DFT results

- Cl-terminated Si(001)-(2×1), neutral As atom on Si's site, surface cell area 2.36 nm²: HSE06-D3(BJ)//r²SCAN+rVV10 (remark: r2SCAN+rVV10 missed its lab check; its electronic state is in doubt) segregation energy from the ninth atomic layer to the sixth atomic layer (negative if favourable) 0.02 eV, segregation energy from the ninth atomic layer to the top atomic layer, with that site's Cl gone to the gas as ½ Cl2 (negative if favourable) 0.78 eV
- H-terminated Ge(001)-(2×1), neutral Si atom on Ge's site, surface cell area 1.28 nm²: HSE06-D3(BJ)//r²SCAN+rVV10 (remark: r2SCAN+rVV10 missed its lab check) segregation energy from the ninth atomic layer to the sixth atomic layer (negative if favourable) 0.00 eV